Calculated properties

crystal & symmetry & functional & remark & energy of mixing from In2GaAl3N6 and In2GaAl3P6 in the P31m structure [meV/atom] \\
\hline
In$_2$GaAl$_3$P$_3$N$_3$ & Cm & LAK & doubtful: it includes the strain energy of another functional's geometry & 102.4 \\